Simulation summary

r²SCAN+rVV10 run on disordered RuO2 layer on Ru(0001), with 3.8 OH per nm² (a model of ruthenium's native oxide), full inhibitor layer of pyridine (bound by pyridine → pyridine*), 1.57 nm² surface unit cell, packing density 1.9 molecules/nm² (remark: one more molecule would fit; one patch of a glass that a learned potential made) finished: mean length of the N-Ru bonds to the surface = 2.07 Å, mean Bader charge of a molecule's largest adsorbed fragment = 0.17 e, change in the cell's dipole moment from the uninhibited surface (positive if its positive end points outward) = 2.00 e Å